Computed values

Q: What does HSE give for an O vacancy near the interface of GeO2 on Ge(001) (0.8 Å into the Ge from interface 2, at a site bonded to 2 Ge) (remark: one site in one model; one charge is only metastable; not converged with the cell's size; this method missed its lab check)?
A: The thermodynamic transition level ε(0/-1) relative to the Ge valence band maximum is 0.85 eV, the distance of the (0/-1) trap level below EC of Ge is -0.18 eV, the ε(0/-1) − E_VBM, a-GeO₂ is 4.02 eV, the EC − Et (0/-1, a-GeO₂) is 1.17 eV, the thermodynamic transition level ε(-1/-2) relative to the Ge valence band maximum is 0.95 eV and the distance of the (-1/-2) trap level below EC of Ge is -0.29 eV.

Task: estimate the TASK result for Ge DB with Ge_2O backbonding near the Al₂O₃/Ge(001) interface (0.2 Å into the Ge from interface 2, the lower (001) face of Ge against Al2O3) (remark: one site in one model; the same calculation in HSE06 failed its lab check on Si and SiC).
Answer: thermodynamic transition level ε(+1/-1) relative to the Ge valence band maximum 0.17 eV

Q: What does HSE give for Ge DB with Ge_2O backbonding near the SiO₂/Ge(001) interface (0.6 Å into the Ge from interface 1) (remark: one site in one model; a metastable level; this method failed its lab check on Si and SiC)?
A: The thermodynamic transition level ε(+1/0) relative to the Ge valence band maximum is 0.14 eV and the thermodynamic transition level ε(0/-1) relative to the Ge valence band maximum is 0.03 eV.

Q: What does HSE give for a Ge dangling bond (backed by three Ge) near the interface of HfO2 on Ge(001) (0.6 Å into the Ge from interface 2, the lower (001) face of Ge against HfO2) (remark: one site in one model; one charge is only metastable; this method failed its lab check on Si and SiC)?
A: The thermodynamic transition level ε(+1/0) relative to the Ge valence band maximum is -0.29 eV, the distance of the (+1/0) trap level below EC of Ge is 0.95 eV, the ε(+1/0) − E_VBM, a-HfO₂ is 1.51 eV, the EC − Et (+1/0, a-HfO₂) is 4.05 eV, the thermodynamic transition level ε(0/-1) relative to the Ge valence band maximum is -0.04 eV and the distance of the (0/-1) trap level below EC of Ge is 0.70 eV.